First-principles data

When [CuF(H2O)2](aq) (T-shaped, singlet) is calculated with B3LYP-D4/C-PCM with no outer waters, the bond length from Cu to F is 1.858 Å, the shortest bond length from Cu to water is 1.955 Å and the longest bond length from Cu to water is 2.493 Å.